Computed values

Calculations on trigonal intermetallic IrCuAl in P3m1 with LDA yield a density of states at the Fermi energy of 0.393 states/eV per atom and an avg. Fermi velocity v<sub>F</sub> of 5.752 10⁵ m/s.